DFT results

* ordered Ga0.25Al0.75As (space group No. 9): PBEsol (remark: doubtful) conduction-band effective mass 0.10 m_e
* ordered ZnS0.75Se0.25 (space group No. 6), uniaxial strain ε = -0.75% along [001]: LDA harmonic average of the effective mass of holes over crystal directions 0.415 m_e, E(ε) − E(0) 0.282 meV/atom, uniaxial stress (tension positive) -0.627 GPa
* Ba2NbSnSe6 (space group No. 123): SevenNet-l3i5 (machine-learned potential) elastic stiffness constant C11 95.51 GPa, elastic stiffness constant C12 27.07 GPa, elastic stiffness constant C13 25.91 GPa, elastic stiffness constant C33 82.21 GPa, elastic stiffness constant C44 -3.33 GPa
* ordered W0.25Mo0.75S2 (space group No. 25), +2.4% equibiaxial strain in (001), other strain components zero: LDA theoretical Eg 0.82 eV
* rock salt TaC (space group No. 225), uniaxial strain ε = -1% along [111]: PBE density of states within about 0.2 eV of the Fermi energy 0.318 states/eV per atom, mean Fermi speed 9.451 10⁵ m/s, E(ε) − E(0) 1.460 meV/atom, uniaxial stress (tension positive) -4.180 GPa
* CuAgCl2 (space group P-4m2): AM05 conduction-band effective mass 0.20 m_e
* GaAl2As2P (space group Cm), +3.6% uniaxial strain along [100]: PET-OMAD-S (machine-learned potential) volume 22.4 Å³ per atom
* Bi2FeAlO6 (space group No. 146): AM05 largest local spin magnetic moment μ_spin 3.943 Bohr magnetons